1. In1 S1 (R3m), O atom occupying a S lattice site (O_S), 3a site (0, 0, 0.5), most favorable growth conditions for the defect: r2SCAN+rVV10 with HSE06 band edges defect formation energy with E_F halfway between the VBM and CBM 0.75 eV